{"formula": "GaS monolayer, free-standing, with one top-side S point vacancy and one Sr atom", "xc": "RPBE on r2SCAN+rVV10 geometries", "remark": "not checked against measurements", "crossing barrier from the upper face to the lower face, with the landed adatom as initial state [eV]": 2.04, "penetration barrier from below, relative to the landing site [eV]": 1.89}
{"formula": "SiO₂(101) (α-cristobalite, 4.9 single silanols/nm²)", "case": "gain peak (mostly the O-H stretch of OH bonded to Si; the lower in wavenumber of 2 such) in the infrared difference spectrum (after less before, reacting groups only, field normal to the surface, 20 cm-1 line width) of the step O-HfCl3* + Me2NNH2 → O-HfCl2(NHNMe2)* + HCl (earlier: HfCl4 binds at O-H and loses Cl as HCl), simulation cell of 1.6 nm²", "xc": "r2SCAN+rVV10", "remark": "not checked against measurements; the product may have lower forms", "IR intensity gained per cell (single-line equivalent at equal height) [km/mol]": 22}